Simulation summary

cubic Li₂AgSb [Fm3̄m, No. 225] was studied in RPBE (remark: doubtful: differences from other cells or methods may come from unequal k-meshes, smearings or other settings), where its lowest q = 0 optical phonon frequency ν_opt (minus sign if imaginary) equals 62.61 cm-1.
Within GGA-PBE, Cs2MoCdF6 [Fm-3m] is found to have a lowest q = 0 optical phonon frequency ν_opt (minus sign if imaginary) of -71.18 cm-1.